Pt substituting for Ti in amorphous TiB$_2$, mean over sites | r²SCAN (remark: not checked against measurements; a learned potential made the glass; sites were chosen for an easy hop of the host's atom) | vacancy-mediated migration barrier into an adjacent Ti vacancy: 0.98 eV
Bi substituting for Ti in amorphous TiN, mean over sites | RPBE on r2SCAN geometries (remark: not checked against measurements; a learned potential made the glass; only 2 sites gave a value; sites were chosen for an easy hop of the host's atom) | vacancy-mediated migration barrier into an adjacent Ti vacancy: 0.31 eV